DFT (r2SCAN) run on Sr3V2O8 (R-3m) finished: ΔHf = -3.12 eV/atom
DFT (r2SCAN) run on zinc blende cobalt mononitride finished: ΔHf = 0.11 eV/atom
DFT (r2SCAN) run on RbAuO (I4/mmm, no. 139) finished: ΔHf = -0.94 eV/atom
DFT (r2SCAN) run on NaBa₂CuO₃ (P4/mmm, no. 123) finished: ΔHf = -2.03 eV/atom
r2SCAN+rVV10 run on Mg₄ZnO₄(OH)₂ (P3̄m1, no. 164) finished: ΔHf = -2.36 eV/atom
r2SCAN+rVV10 run on BaHfCl6 (R-3) finished: ΔHf = -2.47 eV/atom
DFT (r2SCAN) run on Na₂Au₉Zn₈ (R3̄m, no. 166) finished: ΔHf = -0.21 eV/atom
hybrid DFT (HSE06) run on Yb₃Hf₂O₇ (Cmc2₁, no. 36) finished: ΔHf = -3.31 eV/atom